- interstitial O near the interface of Al2O3 on cation-terminated In0.5Ga0.5As(001), 0.7 Å into the In0.5Ga0.5As from interface 2, the lower cation-terminated (001) face of In0.5Ga0.5As against Al2O3, bonded to 1 Al + 1 Ga + 1 In at charge 0, bonded to 1 Al + 1 Ga at charge -2: r²SCAN (remark: one site in one model; one charge is only metastable; the defect moves or rebonds away from this site; the same calculation in HSE06 missed its lab check) E(0/-1) − EV, with EV of In₀.₅Ga₀.₅As 0.96 eV